Calculations on Fe substituting for Ni in YNiP in P63/mmc (1 in 12) with r2SCAN meta-GGA yield a density of states N(E) averaged over approximately EF ± 0.4 eV of 0.476 states/eV per atom, a spin polarization around the Fermi energy of -8.91 %, a net μ_spin per cell of 1.825 Bohr magnetons and a largest local magnetic moment (spin contribution) of 2.380 Bohr magnetons.

Calculations on substitutional Sn on the As site (Sn_As) in orthorhombic ordered InP0.75As0.25 in Pmm2 (site fraction 1/4) with r2SCAN meta-GGA yield a lattice parameter a of 4.222 angstrom, a b lattice parameter of 8.466 angstrom, a unit-cell edge length c of 5.995 angstrom, a ⟨dNN⟩ (dopant site, 4-fold coordination) of 2.735 angstrom and a per-atom volume change ΔV/V0 of 1.419 %.

With HSE06 hybrid DFT, we obtain for the (10-10) facet of trigonal Cd6S2Se3Te in P31m (slab thickness = 19.3 Å) an E_vac − E_VBM of 6.23 eV.

Calculations on triclinic InHgTlBr3Cl3 in P1 with r2SCAN meta-GGA yield an enthalpy of formation of -1.05 eV per atom.

With r2SCAN meta-GGA, we obtain for substitutional Cr on the Mn site (Cr_Mn) (next to 4 Co and 4 Mn) in inverse Heusler GaCoMn2 in F-43m (site fraction 1/16) (remark: doubtful) a ΔE_sub of 0.87 eV.

Calculations on substitutional Sc on the Lu site (Sc_Lu) in zircon-type lutetium orthovanadate (site fraction 1/8) with DFT (PBEsol) yield a calculated maximum gap around the Fermi energy of 2.870 eV and a calculated energy gap between occupied and unoccupied states of 2.870 eV. In the lab, undoped LuVO4 (I41/amd) shows a band gap of 3.8 eV (single crystal).

Calculations on substitutional Mn on the Ru site (Mn_Ru) in orthorhombic Al2Ru in Fddd (25% Mn doping) with r2SCAN meta-GGA yield a lattice parameter a of 4.699 angstrom, a b lattice parameter of 7.994 angstrom, a unit-cell edge length c of 8.778 angstrom, a ⟨dNN⟩ (dopant site, 10-fold coordination) of 2.640 angstrom and a per-atom volume change ΔV/V0 of -0.040 %.

Calculations on the (110) facet of tetragonal Ga2GeSe in I-42d (slab thickness = 4.0 Å) with vdW-DF-cx yield a calculated minimum direct band gap of 1.536 eV.